Simulation summary

With DFT-PBE, we obtain for Zr$_4$OsIr$_2$Cl$_2$ (P$\bar{4}$m2, no. 115) a theoretical band gap of 0.0 eV.
Calculations on LaPd$_5$Au$_2$ (P4/mmm, no. 123) with r2SCAN+rVV10 yield a magnetic moment per atom of 0.0 μ_B/atom.
Calculations on Sc4Hf3O12 (P-1) with DFT-HSE06 yield a theoretical band gap of 6.0 eV.
Calculations on Li$_2$BeOF$_2$ (R3m, no. 160) with DFT-r2SCAN yield a magnetic moment per atom of 0.0 μ_B/atom.
With r2SCAN+rVV10, we obtain for Tl$_2$HgO$_2$ (C2/m, no. 12) an enthalpy of formation of -0.6 eV per atom.
Calculations on V$_3$O$_2$N$_2$H (P$\bar{6}$m2, no. 187) with DFT-PBE yield a modulus of rigidity (G) of 93 GPa and an elastic modulus (E) of 249 GPa.
With DFT-r2SCAN, we obtain for Nb$_3$O$_2$ (P4/mmm, no. 123) an enthalpy of formation of -1.5 eV per atom.
With r2SCAN+rVV10, we obtain for BeP$_2$O$_4$F$_4$ (I4$_1$22, no. 98) a magnetic moment per atom of 0.0 μ_B/atom.